NaCaCoH6(110) slab (space group F-43m), 4.9 Å film; HSE; surface energy σ: 0.54 J/m²
Ti2NbAl3(11-20) slab (space group P-3m1), 9.0 Å film; BEEF-vdW; workfunction: 4.54 eV